| compound | functional | distance to the nearest C atom (at the easiest hop's saddle) [Å] | height above the clean surface's outermost atom (at the easiest hop's saddle) [Å] | Bader charge (at the easiest hop's saddle) [e] | magnitude of its Hirshfeld spin moment (at the easiest hop's saddle) [μB] |
|---|---|---|---|---|---|
| Ru/TaC(100) (single adatom, bare surface) | r2SCAN+rVV10 | 2.00 | 1.62 | -0.24 | 0.00 |
| adsorbed F monomer on graphene | r2SCAN+rVV10 | 2.26 | 2.17 | -0.61 | 0.25 |
| Mo/TiC(100) (single adatom, bare surface) | r2SCAN+rVV10 | 1.78 | 1.73 | 0.26 | 0.00 |